Computed values

When LaMg (Pm-3m) (on the lattice of LaZn) is calculated with DFT-PBEsol, the theoretical band gap is 0.00 eV.

We ran DFT-PBE on Sr2HfSnO6 (C2/m) (at 8 GPa) (remark: doubtful) and found that its mean electron effective mass is 0.41 m_e.

When ScYAlN3 (P3m1) is calculated with DFT-HSE06, the theoretical band gap is 3.30 eV.

We ran DFT (LDA) on scandium niobate (P-4m2) (remark: without LO-TO splitting) and found that its highest zone-center phonon frequency is 676 cm-1.